Relaxed structures from a DFT study of interstitial O near the interface of SiO2 on Si(001)

They can include metastable forms and reference structures, such as a clean host or a free molecule. Learned potentials proposed many of the starting structures, and made any amorphous part.

A periodic cell (H6O87Si166), relaxed in r2SCAN:
259
Lattice="12.1738 0 0 0 12.1738 0 -0.3008 0.1299 29.8115" pbc="T T T"
O 0.973 8.325 -0.001
O 5.982 6.065 0.104
Si 9.359 11.241 0.122
O 3.817 1.383 0.215
Si 2.469 8.946 0.404
Si 2.267 0.917 0.543
O 10.414 10.074 0.478
Si 4.495 5.546 0.64
Si 11.734 7.672 0.628
Si 7.114 10.56 0.63
Si 5.297 1.918 0.696
Si 11.909 3.901 0.729
Si 7.47 6.609 0.675
Si 9.563 3.273 0.894
O 9.884 0.287 1.033
Si 2.324 10.976 1.682
Si 3.52 7.333 1.821
Si 6.114 0.075 1.925
Si 1.115 2.428 1.948
Si 7.204 8.582 1.931
Si 10.909 9.422 1.923
Si 8.415 4.955 2.036
Si 12.102 5.862 1.978
Si 4.824 3.73 2.07
Si 9.662 1.389 2.226
Si 4.172 11.557 3.147
Si 5.324 8.004 3.238
Si 0.512 10.415 3.162
Si 2.916 3.138 3.312
Si 1.762 6.637 3.255
Si 9.038 9.09 3.331
Si 7.801 0.686 3.437
Si 6.642 4.278 3.411
Si 10.247 5.552 3.384
Si 11.581 1.782 3.453
Si 1.118 8.545 4.538
Si 3.537 1.217 4.56
Si 5.984 6.173 4.639
Si 4.746 9.799 4.626
Si 10.87 3.677 4.694
Si 2.355 4.914 4.719
Si 8.436 10.957 4.67
Si 12.118 12.105 4.723
Si 7.196 2.477 4.792
Si 9.644 7.338 4.758
Si 1.771 0.607 6.017
Si 5.319 1.832 6.02
Si 0.511 4.306 6.047
Si 4.19 5.527 6.035
Si 11.514 7.97 6.015
Si 2.921 9.153 5.969
Si 6.586 10.364 6.01
Si 10.252 11.555 6.048
Si 9.056 3.072 6.08
Si 7.79 6.729 6.054
Si 9.657 1.228 7.398
Si 1.129 2.453 7.367
Si 4.757 3.675 7.378
Si 8.414 4.901 7.414
Si 12.085 6.136 7.39
Si 3.552 7.351 7.375
Si 7.189 8.55 7.403
Si 10.867 9.752 7.417
Si 2.345 10.962 7.378
Si 5.969 12.19 7.376
Si 7.805 0.636 8.727
Si 11.48 1.858 8.745
Si 2.938 3.079 8.74
Si 10.254 5.523 8.75
Si 1.736 6.727 8.745
Si 4.155 11.57 8.747
Si 6.577 4.274 8.752
Si 5.371 7.938 8.765
Si 9.026 9.129 8.762
Si 0.517 10.394 8.757
Si -0.092 0.052 10.118
Si 3.539 1.244 10.09
Si 7.204 2.459 10.102
Si 10.881 3.696 10.107
Si 2.349 4.901 10.11
Si 5.964 6.094 10.132
Si 9.62 7.301 10.145
Si 1.104 8.548 10.092
Si 4.762 9.762 10.117
Si 8.408 10.979 10.077
Si 5.366 1.847 11.443
Si 9.032 3.104 11.446
Si 2.922 9.14 11.447
Si 10.227 11.595 11.425
Si 1.726 0.667 11.49
Si 0.549 4.284 11.48
Si 4.141 5.504 11.517
Si 7.788 6.677 11.514
Si 11.467 7.922 11.466
Si 6.59 10.394 11.453
Si 9.615 1.262 12.757
Si 4.771 3.644 12.838
Si -0.04 6.107 12.831
Si 7.16 8.554 12.791
Si 10.814 9.762 12.771
Si 2.304 10.963 12.776
Si 5.967 12.219 12.819
Si 1.154 2.491 12.902
Si 8.418 4.853 12.917
Si 3.501 7.352 12.862
Si 7.793 0.749 14.149
Si 11.414 1.851 14.13
Si 8.97 9.191 14.118
Si 0.472 10.334 14.107
Si 4.118 11.554 14.13
Si 10.333 5.513 14.186
Si 5.338 8.001 14.171
Si 3.03 3.028 14.3
Si 6.537 4.231 14.273
Si 1.723 6.716 14.293
Si 9.709 7.401 15.444
Si 8.352 11.068 15.417
Si -0.142 12.169 15.422
Si 10.709 3.598 15.536
Si 5.991 6.196 15.474
Si 3.568 1.105 15.618
Si 2.577 4.932 15.626
Si 1.037 8.578 15.599
Si 4.736 9.798 15.574
Si 7.058 2.377 15.741
O 11.907 3.592 16.671
Si 7.934 6.599 16.66
Si 10.244 11.443 16.728
Si 1.736 0.191 16.799
Si 6.44 10.917 16.765
Si 8.756 3.538 16.877
Si 11.223 8.472 16.9
Si 2.79 9.434 16.878
Si 5.508 1.006 16.992
Si 4.358 5.646 17.031
Si 1.024 4.393 17.222
O 8.227 5.068 17.162
O 10.693 9.963 17.272
O 2.267 10.911 17.377
O 0.572 5.874 17.695
H 4.825 4.426 17.759
H 9.987 0.156 17.893
O 7.822 7.624 17.924
O 1.244 1.014 18.115
O 3.054 8.499 18.217
O 6.924 10.177 18.164
O 9.2 3.087 18.39
O 11.297 7.835 18.402
O 1.536 3.603 18.545
Si 4.14 7.369 18.68
Si 7.037 8.701 18.826
O 10.458 5.398 18.921
Si 11.744 6.363 18.864
O 5.529 8.148 18.998
Si 1.733 2.128 19.173
Si 4.751 1.212 19.254
O 3.313 1.953 19.438
Si 9.712 4.11 19.55
O 4.573 11.874 19.866
O 5.781 2.057 20.175
O 0.394 6.379 20.229
O 3.737 6.745 20.151
O 7.855 8.822 20.212
O 10.793 3.329 20.428
O 8.478 4.656 20.423
O 0.853 1.936 20.517
H 2.236 11.076 20.506
O 6.107 5.719 20.756
O 8.125 1.511 21.139
O 8.731 11.148 21.117
Si 3.566 11.341 21.052
O 10.672 0.813 21.191
Si 11.58 2.165 21.197
H 2.414 8.002 21.19
Si 4.745 6.34 21.38
Si 6.652 2.031 21.535
Si 7.322 4.942 21.491
Si 8.12 9.711 21.538
Si 9.177 0.413 21.681
Si 0.525 6.969 21.716
O 4.154 9.988 21.711
O 1.712 8.053 21.845
O 6.777 3.541 22.099
O 11.303 7.677 22.091
O 3.472 0.306 22.201
O 5.131 7.652 22.234
O 4.04 5.211 22.295
O 6.702 9.85 22.291
O 9.168 9.051 22.557
Si 5.249 9.22 22.605
O 5.953 1.101 22.675
O 11.785 2.677 22.716
O 0.755 5.682 22.668
O 7.809 5.865 22.734
Si 4.414 1.127 23.217
O 3.934 2.664 23.157
O 9.985 4.593 23.215
O 9.063 0.454 23.296
Si 10.373 8.258 23.258
Si 3.897 4.214 23.562
Si 11.005 3.516 23.856
Si 8.956 5.665 23.86
O 9.729 7.053 24.139
Si 1.086 5.29 24.19
O 11.279 9.17 24.248
O 5.015 9.412 24.204
O 2.467 4.48 24.255
O 11.338 0.242 24.466
Si 9.877 0.915 24.603
O 4.293 0.457 24.696
O 10.091 2.511 24.729
O 5.051 4.503 24.67
O -0.08 4.307 24.757
O 1.736 11.991 24.969
O 1.171 6.644 25.052
O 4.815 7.042 25.135
O 8.36 5.111 25.248
Si 5.456 8.489 25.464
O 7.084 8.474 25.618
Si 0.258 12.156 25.611
Si 3.126 12.277 25.766
O 9.104 0.438 25.916
Si 4.943 5.605 25.853
Si 11.196 9.385 25.86
O 9.607 9.427 26.141
O -0.215 10.755 26.315
Si 1.14 7.372 26.49
O 2.282 8.52 26.504
O 0.342 1.32 26.561
O 11.887 8.135 26.643
Si 8.083 9.261 26.634
O 2.938 1.393 26.741
Si 7.744 5.072 26.735
O 3.664 5.24 26.75
O 3.349 11.002 26.732
O 6.268 5.725 26.76
O 7.462 10.75 26.807
O 4.84 8.959 26.891
O 7.472 3.548 27.183
Si 8.286 12.091 27.184
Si 3.346 9.476 27.259
Si 1.579 1.924 27.46
O 1.756 3.545 27.619
O 1.395 6.212 27.613
O 7.269 1.031 27.742
O 8.73 5.884 27.74
Si 2.482 5.002 27.814
O 8.161 8.477 28.044
Si 7.287 2.508 28.397
O 9.319 11.727 28.373
Si 8.74 7.147 28.79
O 3.029 9.383 28.847
O 1.28 1.203 28.882
H -0.166 4.269 29.131
O 5.893 2.604 29.236
H 6.03 10.479 29.195
O 8.561 2.776 29.348
O 3.178 5.142 29.271
O 10.273 7.415 29.314

A periodic cell (H6O87Si166), relaxed in r2SCAN:
259
Lattice="12.1738 0 0 0 12.1738 0 -0.3008 0.1299 29.8115" pbc="T T T"
O 5.984 6.057 0.103
Si 9.365 11.242 0.105
O 3.815 1.374 0.207
Si 2.472 8.946 0.399
Si 2.263 0.916 0.53
O 10.424 10.08 0.468
Si 4.496 5.541 0.641
Si 11.739 7.672 0.626
Si 7.12 10.554 0.622
Si 5.29 1.909 0.701
Si 11.914 3.896 0.721
Si 7.468 6.607 0.68
Si 9.567 3.271 0.887
O 9.886 0.292 1.01
Si 2.326 10.974 1.674
Si 3.527 7.331 1.817
Si 6.118 0.065 1.918
Si 1.119 2.423 1.942
Si 7.208 8.58 1.931
Si 10.915 9.424 1.914
Si 8.42 4.949 2.032
Si 12.111 5.856 1.969
Si 4.825 3.723 2.07
Si 9.667 1.383 2.215
Si 4.178 11.547 3.139
Si 1.772 6.626 3.248
Si 5.331 7.996 3.236
Si 0.521 10.406 3.156
Si 2.922 3.126 3.31
Si 9.049 9.079 3.322
Si 7.809 0.673 3.426
Si 11.588 1.768 3.443
Si 6.649 4.264 3.404
Si 10.259 5.538 3.376
Si 1.13 8.534 4.531
Si 3.55 1.206 4.555
Si 5.995 6.159 4.63
Si 4.756 9.79 4.62
Si 10.883 3.663 4.686
Si 2.368 4.904 4.715
Si 9.659 7.325 4.746
Si 8.449 10.946 4.659
Si -0.043 12.095 4.717
Si 7.208 2.463 4.782
Si 1.786 0.593 6.011
Si 5.335 1.817 6.014
Si 0.526 4.287 6.04
Si 4.206 5.512 6.031
Si 7.806 6.71 6.039
Si 11.529 7.951 6.005
Si 2.936 9.138 5.961
Si 6.602 10.351 5.998
Si 10.265 11.539 6.037
Si 9.07 3.052 6.068
Si 9.674 1.21 7.389
Si 1.149 2.436 7.363
Si 4.777 3.659 7.376
Si 8.429 4.88 7.399
Si -0.07 6.117 7.38
Si 3.571 7.337 7.369
Si 7.207 8.53 7.383
Si 10.882 9.734 7.402
Si 2.367 10.947 7.368
Si 5.994 12.176 7.366
Si 7.827 0.619 8.726
Si 11.499 1.834 8.735
Si 2.96 3.059 8.738
Si 6.602 4.253 8.749
Si 10.27 5.495 8.731
Si 1.756 6.706 8.736
Si 9.041 9.106 8.742
Si 0.537 10.37 8.736
Si 4.184 11.551 8.734
Si 5.398 7.918 8.752
Si 3.577 1.22 10.081
Si 7.234 2.443 10.108
Si 10.898 3.671 10.093
Si 2.372 4.883 10.108
Si 5.987 6.075 10.123
Si 9.635 7.273 10.116
Si 1.123 8.53 10.076
Si 4.801 9.745 10.103
Si 8.428 10.951 10.062
Si -0.07 12.195 10.097
Si 11.478 7.888 11.434
Si 2.961 9.109 11.413
Si 10.254 11.551 11.402
Si 1.759 0.618 11.457
Si 5.396 1.833 11.45
Si 9.068 3.08 11.457
Si 0.563 4.257 11.463
Si 4.171 5.48 11.516
Si 7.815 6.66 11.498
Si 6.619 10.386 11.458
Si 9.666 1.215 12.739
Si 2.357 10.919 12.747
Si -0.026 6.084 12.808
Si 3.528 7.334 12.846
Si 7.191 8.537 12.782
Si 10.827 9.714 12.754
Si 6.016 12.22 12.839
Si 1.208 2.452 12.851
Si 4.805 3.629 12.854
Si 8.443 4.848 12.913
Si 0.551 10.165 14.039
Si 11.562 1.611 14.058
Si 8.976 9.206 14.131
Si 4.151 11.535 14.124
Si 7.852 0.763 14.179
Si 10.333 5.565 14.173
Si 5.363 7.992 14.151
Si 3.044 2.985 14.283
Si 6.576 4.24 14.283
Si 1.75 6.651 14.256
O 11.038 2.516 15.318
Si -0.018 11.966 15.335
Si 5.956 6.189 15.478
Si 9.689 7.411 15.456
Si 8.371 11.075 15.458
Si 3.6 1.087 15.613
Si 2.503 4.853 15.608
Si 1.067 8.474 15.586
Si 4.782 9.784 15.564
Si 7.179 2.441 15.769
Si 10.808 4.034 15.892
Si 7.877 6.671 16.685
Si 10.327 11.436 16.676
Si 1.789 0.083 16.78
Si 2.836 9.347 16.837
Si 6.43 10.968 16.8
Si 11.24 8.461 16.901
Si 5.544 1.083 16.987
Si 8.77 3.735 17.037
Si 0.699 4.438 17.02
Si 4.303 5.573 17.016
O 10.734 9.96 17.267
O 2.337 10.817 17.35
O 8.078 5.19 17.362
H 4.823 4.357 17.712
O 0.613 5.906 17.726
H 10.149 0.206 17.811
O 7.83 7.82 17.84
O 1.23 0.803 18.132
O 1.02 3.392 18.237
O 3.066 8.425 18.187
O 6.802 10.264 18.253
O 11.33 7.866 18.422
O 9.119 3.185 18.544
Si 4.139 7.297 18.669
Si 6.99 8.762 18.836
Si 11.787 6.403 18.893
Si 1.566 2.097 19.03
O 10.492 5.443 18.956
O 5.532 8.081 18.973
Si 4.607 1.361 19.192
O 3.18 2.178 19.217
Si 9.708 4.213 19.659
O 4.343 12.034 19.799
O 3.724 6.71 20.148
O 5.61 2.164 20.187
O 0.447 6.419 20.249
O 7.808 8.842 20.224
O 0.785 1.949 20.445
O 10.786 3.429 20.528
O 8.516 4.819 20.538
H 2.141 11.031 20.574
O 6.097 5.757 20.825
Si 3.47 11.415 21.044
O 10.591 0.881 21.148
O 7.996 1.464 21.052
O 8.735 11.146 21.141
Si 11.55 2.194 21.201
H 2.41 8.055 21.197
Si 4.716 6.374 21.406
Si 6.56 2.052 21.492
Si 9.107 0.451 21.649
Si 7.303 4.982 21.567
Si 8.115 9.712 21.555
Si 0.558 6.981 21.749
O 4.202 10.122 21.687
O 1.756 8.053 21.902
O 6.781 3.539 22.088
O 11.331 7.681 22.115
O 3.352 0.383 22.189
O 5.062 7.728 22.206
O 4.019 5.26 22.344
O 6.715 9.859 22.34
O 9.174 9.024 22.544
O 5.868 1.11 22.628
Si 5.23 9.285 22.601
O 11.789 2.649 22.737
O 0.772 5.677 22.68
O 7.754 5.861 22.852
Si 4.341 1.158 23.2
O 3.899 2.705 23.174
O 9.983 4.593 23.226
O 9.012 0.554 23.264
Si 10.38 8.257 23.268
Si 3.884 4.248 23.599
Si 11.005 3.512 23.866
Si 8.967 5.66 23.905
Si 1.076 5.302 24.212
O 9.745 7.051 24.155
O 4.974 9.444 24.201
O 2.468 4.516 24.317
O 11.27 9.183 24.26
O 11.282 0.233 24.467
Si 9.834 0.937 24.592
O 4.243 0.459 24.666
O 5.055 4.513 24.694
O 10.09 2.523 24.755
O -0.083 4.306 24.764
O 1.69 11.998 24.959
O 1.123 6.668 25.057
O 4.811 7.057 25.129
O 8.422 5.094 25.306
Si 5.436 8.512 25.45
O 7.064 8.498 25.596
Si 0.215 12.17 25.608
Si 3.086 12.282 25.747
O 9.04 0.442 25.887
Si 4.955 5.629 25.865
Si 11.177 9.399 25.872
O 9.585 9.439 26.138
O -0.245 10.774 26.329
Si 1.118 7.388 26.5
O 2.265 8.53 26.502
O 0.313 1.339 26.553
Si 8.062 9.26 26.63
O 2.911 1.401 26.718
O 11.868 8.155 26.665
O 3.318 11.011 26.715
Si 7.752 5.066 26.765
O 3.684 5.271 26.777
O 6.293 5.758 26.753
O 7.439 10.744 26.825
O 4.824 8.976 26.881
O 7.437 3.547 27.194
Si 8.264 12.089 27.181
Si 3.33 9.488 27.251
Si 1.561 1.938 27.446
O 1.756 3.558 27.605
O 1.392 6.22 27.611
O 7.253 1.025 27.757
Si 2.483 5.013 27.816
O 8.734 5.854 27.789
O 8.149 8.451 28.026
Si 7.276 2.503 28.407
O 9.319 11.728 28.353
Si 8.738 7.145 28.802
O 3.025 9.393 28.84
O 1.274 1.214 28.87
H -0.16 4.257 29.122
O 5.887 2.604 29.248
H 6.031 10.465 29.192
O 8.56 2.774 29.344
O 3.165 5.141 29.281
O 10.272 7.424 29.316
O 0.677 8.451 29.806

A periodic cell (H6O87Si166), relaxed in HSE06:
259
Lattice="12.1738 0 0 0 12.1738 0 -0.3008 0.1299 29.8115" pbc="T T T"
O 0.967 8.332 0.032
O 5.983 6.08 0.133
Si 9.363 11.258 0.144
O 3.821 1.377 0.255
Si 2.462 8.955 0.419
O 10.422 10.104 0.513
Si 2.269 0.921 0.571
Si 4.495 5.558 0.649
Si 5.3 1.916 0.719
Si 7.469 6.621 0.699
Si 11.726 7.684 0.652
Si 7.121 10.57 0.658
Si 11.904 3.909 0.764
Si 9.56 3.29 0.929
O 9.868 0.315 1.044
Si 2.323 10.98 1.705
Si 3.517 7.341 1.833
Si 10.909 9.434 1.947
Si 6.114 0.078 1.951
Si 1.113 2.433 1.972
Si 12.097 5.874 2.002
Si 7.204 8.592 1.955
Si 4.821 3.738 2.078
Si 8.412 4.971 2.063
Si 9.655 1.401 2.248
Si 0.514 10.419 3.183
Si 4.171 11.561 3.163
Si 2.917 3.146 3.325
Si 1.762 6.645 3.268
Si 5.319 8.012 3.251
Si 6.636 4.286 3.425
Si 10.246 5.562 3.405
Si 9.037 9.096 3.35
Si 7.798 0.692 3.459
Si 11.579 1.784 3.468
Si 3.536 1.224 4.568
Si 5.98 6.18 4.647
Si 1.119 8.55 4.552
Si 4.743 9.804 4.64
Si 10.868 3.683 4.703
Si 2.354 4.921 4.729
Si 8.434 10.963 4.685
Si 12.116 12.109 4.737
Si 7.192 2.486 4.804
Si 9.643 7.347 4.776
Si 1.77 0.614 6.023
Si 5.315 1.838 6.026
Si 4.188 5.534 6.042
Si 11.514 7.977 6.025
Si 2.919 9.159 5.979
Si 6.583 10.369 6.019
Si 9.053 3.079 6.085
Si 0.509 4.311 6.052
Si 7.785 6.735 6.061
Si 10.25 11.56 6.058
Si 9.653 1.235 7.4
Si 1.126 2.459 7.368
Si 4.753 3.681 7.379
Si 8.411 4.907 7.416
Si 12.083 6.14 7.392
Si 3.549 7.356 7.379
Si 7.185 8.555 7.408
Si 10.864 9.757 7.423
Si 2.342 10.969 7.381
Si 5.966 12.196 7.378
Si 7.801 0.642 8.725
Si 11.477 1.865 8.742
Si 2.935 3.084 8.738
Si 6.573 4.279 8.749
Si 10.251 5.529 8.748
Si 1.733 6.732 8.744
Si 4.152 11.577 8.746
Si 5.367 7.943 8.765
Si 9.023 9.133 8.762
Si 0.514 10.401 8.756
Si -0.097 0.06 10.112
Si 3.534 1.25 10.085
Si 7.199 2.464 10.095
Si 10.877 3.701 10.101
Si 2.345 4.905 10.104
Si 5.96 6.097 10.125
Si 9.616 7.304 10.14
Si 1.1 8.553 10.085
Si 4.758 9.768 10.111
Si 8.404 10.985 10.069
Si 5.362 1.853 11.433
Si 9.027 3.108 11.435
Si 2.918 9.145 11.435
Si 6.587 10.401 11.441
Si 10.223 11.602 11.415
Si 1.72 0.674 11.48
Si 0.545 4.287 11.47
Si 4.137 5.508 11.507
Si 7.783 6.68 11.502
Si 11.463 7.927 11.455
Si 9.61 1.267 12.744
Si 4.764 3.648 12.827
Si -0.044 6.111 12.815
Si 3.497 7.356 12.845
Si 7.155 8.56 12.771
Si 10.81 9.768 12.755
Si 2.297 10.968 12.758
Si 5.965 12.226 12.805
Si 1.149 2.495 12.891
Si 8.408 4.855 12.901
Si 7.787 0.758 14.136
Si 11.409 1.854 14.115
Si 5.334 8.006 14.146
Si 8.964 9.2 14.094
Si 0.469 10.337 14.088
Si 4.113 11.561 14.104
Si 10.323 5.518 14.159
Si 3.025 3.033 14.287
Si 6.53 4.233 14.258
Si 1.72 6.718 14.271
Si 5.987 6.203 15.448
Si 9.703 7.409 15.411
Si 8.35 11.074 15.395
Si -0.146 12.169 15.403
Si 10.698 3.607 15.51
Si 4.732 9.806 15.539
Si 3.564 1.105 15.594
Si 2.573 4.94 15.609
Si 1.037 8.578 15.574
Si 7.047 2.381 15.727
O 11.902 3.615 16.633
Si 7.931 6.611 16.63
Si 6.432 10.923 16.731
Si 10.244 11.437 16.706
Si 1.736 0.183 16.775
Si 2.794 9.432 16.846
Si 8.746 3.55 16.854
Si 11.222 8.467 16.866
Si 5.496 1.002 16.974
Si 4.359 5.647 17.004
O 8.222 5.08 17.124
Si 1.017 4.397 17.202
O 10.696 9.957 17.235
O 2.268 10.905 17.343
H 4.828 4.426 17.723
O 0.572 5.868 17.698
H 9.99 0.14 17.877
O 7.824 7.641 17.887
O 1.253 1 18.094
O 6.907 10.179 18.128
O 3.071 8.493 18.176
O 9.178 3.103 18.37
O 11.285 7.827 18.365
O 1.528 3.587 18.509
Si 4.15 7.367 18.653
Si 11.73 6.365 18.849
Si 7.038 8.71 18.794
O 10.45 5.397 18.911
O 5.539 8.14 18.968
Si 1.727 2.12 19.148
Si 4.732 1.196 19.245
O 3.306 1.961 19.419
Si 9.7 4.112 19.534
O 4.526 11.869 19.863
O 3.75 6.749 20.125
O 5.779 2.018 20.162
O 0.362 6.396 20.221
O 7.855 8.844 20.177
O 10.776 3.314 20.398
O 8.479 4.66 20.421
O 0.837 1.932 20.485
H 2.208 11.066 20.55
O 6.118 5.735 20.757
O 8.732 11.145 21.131
Si 3.544 11.345 21.072
O 10.662 0.812 21.187
O 8.112 1.493 21.155
Si 11.569 2.162 21.173
H 2.415 7.983 21.162
Si 4.746 6.346 21.363
Si 6.638 2.017 21.527
Si 7.319 4.935 21.486
Si 8.113 9.706 21.52
Si 9.175 0.408 21.693
Si 0.516 6.996 21.699
O 4.15 10.007 21.739
O 1.697 8.086 21.791
O 6.758 3.533 22.064
O 11.304 7.703 22.094
O 3.459 0.32 22.21
O 5.103 7.655 22.228
O 4.044 5.207 22.264
O 6.696 9.831 22.27
O 9.152 9.033 22.536
Si 5.245 9.217 22.608
O 5.935 1.109 22.679
O 11.778 2.685 22.687
O 0.766 5.718 22.653
O 7.799 5.832 22.747
Si 4.4 1.138 23.225
O 3.927 2.674 23.165
O 9.985 4.591 23.219
O 9.078 0.457 23.307
Si 10.356 8.261 23.253
Si 3.899 4.229 23.544
Si 11.015 3.518 23.84
Si 8.954 5.654 23.866
O 9.715 7.05 24.122
O 2.474 4.509 24.232
Si 1.092 5.31 24.169
O 5.034 9.405 24.209
O 11.243 9.177 24.253
O 11.345 0.25 24.489
Si 9.887 0.922 24.614
O 5.051 4.528 24.647
O 4.279 0.471 24.705
O 10.112 2.516 24.724
O -0.063 4.312 24.724
O 1.174 6.652 25.046
O 1.732 11.997 24.988
O 4.812 7.053 25.168
O 8.38 5.112 25.267
Si 5.456 8.498 25.485
Si 0.258 12.154 25.634
O 7.079 8.491 25.655
Si 3.121 0.112 25.78
O 9.112 0.456 25.929
Si 4.945 5.603 25.852
Si 11.189 9.381 25.865
O 9.607 9.418 26.172
O -0.219 10.748 26.318
Si 1.146 7.372 26.485
O 2.281 8.523 26.516
O 0.346 1.307 26.596
O 11.892 8.131 26.634
Si 7.752 5.077 26.748
O 3.676 5.208 26.749
Si 8.084 9.272 26.664
O 3.339 11.009 26.742
O 2.937 1.394 26.76
O 6.272 5.714 26.75
O 7.48 10.767 26.828
O 4.829 8.979 26.901
O 7.482 3.56 27.212
Si 8.303 12.107 27.202
Si 3.335 9.485 27.271
Si 1.583 1.923 27.484
O 1.76 3.543 27.643
O 1.411 6.206 27.597
O 7.292 1.048 27.762
Si 2.494 4.998 27.815
O 8.719 5.903 27.755
O 8.157 8.49 28.074
Si 7.295 2.52 28.423
O 9.326 11.738 28.395
Si 8.735 7.159 28.81
O 1.291 1.21 28.91
O 3.012 9.395 28.857
H -0.175 4.271 29.165
H 6.035 10.49 29.226
O 5.9 2.592 29.259
O 3.189 5.165 29.269
O 10.263 7.425 29.343
O 8.557 2.807 29.381
